DFT results

| crystal | theory | remark | hopping diffusion barrier in the easiest direction [eV] |
|---|---|---|---|
| single Mo adatom on a 3% biaxially compressed Mo(110) surface | r2SCAN+rVV10 | not checked against measurements | 0.587 |